{"formula": "F8Mn3", "sg": "P21/c", "xc": "r2SCAN+U+rVV10", "highest magnetic moment on any atom [μ_B]": 4.15, "saturation magnetisation μ_0M_s [T]": 1.06, "lowest energy among non-FM spin configurations, referenced to FM [meV per magnetic atom]": 3}
{"formula": "Sc7As9", "sg": "Fm-3m", "xc": "DFT (r2SCAN)", "formation energy [eV per atom]": -1.3}
{"formula": "K2GeSe3", "sg": "P-1", "xc": "hybrid DFT (HSE06)", "cell volume per atom [Å3/atom]": 33}
{"formula": "O3TlU", "sg": "Pm-3m", "xc": "DFT (r2SCAN)", "magnetic moment [Bohr magnetons per atom]": 0.0}
{"formula": "NO", "sg": "Cmcm", "xc": "r2SCAN+D4", "highest magnetic moment on any atom [μ_B]": 0.23, "saturation magnetisation μ_0M_s [T]": 0.00, "absolute spin polarisation at the Fermi level [%]": 0.0, "lowest energy among non-FM spin configurations, referenced to FM [meV per magnetic atom]": -3}
{"formula": "MnO4Sb", "sg": "I41/a", "xc": "HSE06+D3", "cell volume per atom [Å3/atom]": 11}
{"formula": "CsYbBr3", "sg": "Pm-3m", "xc": "r2SCAN+rVV10", "mass per unit volume [g cm⁻³]": 5.02, "formation energy ΔE_cp relative to the most competing phases [meV atom⁻¹]": -27, "cohesive energy of the solid [eV per atom]": 3.67}
{"formula": "BBe4NO4", "sg": "R3m", "xc": "DFT (PBE)", "cell volume per atom [Å3/atom]": 7}
{"formula": "AcGeMn", "sg": "P63/mmc", "xc": "DFT (r2SCAN)", "cell volume per atom [Å3/atom]": 26}
{"formula": "AgIn2LiPo4", "sg": "I-4", "xc": "hybrid DFT (HSE06)", "calculated smallest direct gap [eV]": 0.59}
{"formula": "Cu3PO4", "sg": "Pmn21", "xc": "hybrid DFT (HSE06)", "calculated band gap E_g [eV]": 1.9}
{"formula": "B7N9Si2", "sg": "R3m", "xc": "DFT (PBE)", "cell volume per atom [Å3/atom]": 12}
{"formula": "MoTaTcTe6", "sg": "P1", "xc": "r2SCAN+rVV10", "mass per unit volume [g cm⁻³]": 8.07, "formation energy ΔE_cp relative to the most competing phases [meV atom⁻¹]": -5, "cohesive energy of the solid [eV per atom]": 4.36}
{"formula": "AlF3·3H2O", "sg": "Pc", "measured": "AlF3(H2O)3 (phase not stated): density = 1.914 g/cm³ (298 K)", "xc": "r2SCAN+rVV10", "mass per unit volume [g cm⁻³]": 2.18, "formation energy ΔE_cp relative to the most competing phases [meV atom⁻¹]": -14, "cohesive energy of the solid [eV per atom]": 4.18}
{"formula": "F4KTl", "sg": "I41/a", "xc": "DFT (PBE)", "cell volume per atom [Å3/atom]": 17}
{"formula": "Cl3Ti", "sg": "P-1", "xc": "r2SCAN+U", "highest magnetic moment on any atom [μ_B]": 0.81, "saturation magnetisation μ_0M_s [T]": 0.00}
{"formula": "Cl4Fe2O", "sg": "P21/m", "xc": "DFT (r2SCAN)", "cell volume per atom [Å3/atom]": 22}
{"formula": "AgF5K2", "sg": "C2", "xc": "DFT (r2SCAN)", "formation energy [eV per atom]": -2.1}
{"formula": "LiW2BO8", "sg": "P2", "xc": "DFT (r2SCAN)", "formation energy [eV per atom]": -2.4}
{"formula": "Cl2Ni", "sg": "Fd-3m", "measured": "Cl2Ni (R-3m): formation enthalpy = -74 kcal/mol", "xc": "DFT (PBE)", "formation energy [eV per atom]": -0.7}
{"formula": "Br2La2Te", "sg": "R-3m", "xc": "r2SCAN+rVV10", "formation energy [eV per atom]": -1.9}
{"formula": "Al2CoZn", "sg": "P42nm", "xc": "DFT (r2SCAN)", "formation energy [eV per atom]": -0.2}
{"formula": "Cr2O8SnTi", "sg": "Imm2", "xc": "r2SCAN+U", "cell volume per atom [Å3/atom]": 10}
{"formula": "Ba4Hf3S10", "sg": "I4/mmm", "xc": "hybrid DFT (HSE06)", "calculated smallest direct gap [eV]": 1.83}
{"formula": "GeReTi", "sg": "P-62m", "xc": "DFT (r2SCAN)", "cell volume per atom [Å3/atom]": 15}
{"formula": "B2Co2Er", "sg": "I4/mmm", "xc": "DFT (PBE)", "shear modulus μ [GPa]": 112.9, "elastic modulus (E) [GPa]": 269}
{"formula": "BaO3Rh", "sg": "P63/mmc", "xc": "DFT (PBE)", "mass per unit volume [g cm⁻³]": 6.51, "cohesive energy of the solid [eV per atom]": 5.05, "DOS at the Fermi level [per eV per atom]": 0.61}
{"formula": "CeO6U2", "sg": "P-3m1", "xc": "r2SCAN+U", "formation energy [eV per atom]": -3.7}
{"formula": "Be5In2S8", "sg": "P2/m", "xc": "DFT (r2SCAN)", "magnetic moment [Bohr magnetons per atom]": 0.0}
{"formula": "CoDy2O6Tc", "sg": "P21/m", "xc": "DFT (r2SCAN)", "cell volume per atom [Å3/atom]": 11}
{"formula": "HfNPZn", "sg": "R-3m", "xc": "DFT (r2SCAN)", "formation energy [eV per atom]": -1.1}
{"formula": "CaNiO2", "sg": "R-3m", "xc": "DFT (r2SCAN)", "mass per unit volume [g cm⁻³]": 4.92, "formation energy ΔE_cp relative to the most competing phases [meV atom⁻¹]": 59, "cohesive energy of the solid [eV per atom]": 5.24}